Simulation summary

r2SCAN predicts that MgIrIn [P42/mmc] has a field gradient Vzz (Mg) of 4.08 ×10²¹ V/m², a field gradient's asymmetry (Mg) of 0.61, a quadrupole coupling size (Mg) of 19.7 MHz, a highest NQR line (Mg) of 5.55 MHz, a field gradient Vzz (In) of 32.5 ×10²¹ V/m² and a field gradient's asymmetry (In) of 0.46.

r2SCAN predicts that Zr5Sb [C2/m] has an interband ε2 (3 eV) of 16 and an interband ε2 (5 eV) of 11.